DFT results

| crystal | symmetry | functional | result |
|---|---|---|---|
| FeV$_{11}$B$_{8}$ | P2/m, no. 10 | r2SCAN | nearest neighbours (B–B) 1.77 Å; nearest neighbours (V–B) 2.25 Å; nearest neighbours (Fe–B) 2.27 Å |
| ZrHfAs | Pnma, no. 62 | r2SCAN | states at the Fermi level per eV per atom of its element (Hf 5d) 1.10; states at the Fermi level per eV per atom of its element (Zr 4d) 0.73; states at the Fermi level per eV per atom of its element (As 4s) 0.011; states at the Fermi level per eV per atom of its element (As 4p) 0.077 |
| pekovite (SrSi$_{2}$B$_{2}$O$_{8}$) | - | r2SCAN | field gradient Vzz (B) -0.41 ×10²¹ V/m²; field gradient's asymmetry (B) 0.43; quadrupole coupling size (B) 0.401 MHz; highest NQR line (B) 0.207 MHz |
| Ca2Ag2Au3 | C2/m | r2SCAN | volume 21.6 Å³/atom |
| K2CrCl4 | I4/mmm | HSE06 | calculated band gap 0.63 eV |
| Rb$_2$KPb$_2$F$_7$ | C2/m, monoclinic | r2SCAN shifted to the HSE06 gap + SOC | refractive index at 589 nm (at 5° from a) 1.63; refractive index at 589 nm (along b) 1.63; refractive index at 589 nm (nearly perpendicular to the ab plane) 1.64 |
| AuCoNa$_{2}$H$_{6}$ | P$\bar{3}$m1, no. 164 | r2SCAN | electron mass (in the ab plane) 0.66 m_e; electron mass (along c) 0.45 m_e |
| Ce$_{2}$KS$_{6}$ | Immm, no. 71 | r2SCAN+rVV10 | spin polarisation of current 100 % |
| Na$_{2}$GeSe$_{3}$ | P2$_{1}$/c, no. 14 | r2SCAN+rVV10 | mean electron mass 0.46 m_e |
| calcium-intercalated graphite (CaC$_{6}$) | - | r2SCAN | resistivity times mean free path along worst axis 31.5 ×10⁻¹⁶ Ω m² |
| PdBa | P6$_{3}$/mmc, no. 194 | r2SCAN | interband ε2 (0.5 eV) 40; interband ε2 (0.75 eV) 24; interband ε2 (1 eV) 18; interband ε2 (1.25 eV) 11; interband ε2 (1.5 eV) 9.3; interband ε2 (2 eV) 9.7 |
| Ga$_{2}$Ta$_{3}$C | P4$_{1}$32, no. 213 | r2SCAN | interband ε2 (0.5 eV) 81; interband ε2 (0.75 eV) 42; interband ε2 (1 eV) 27; interband ε2 (1.25 eV) 25; interband ε2 (1.5 eV) 31; interband ε2 (2 eV) 30 |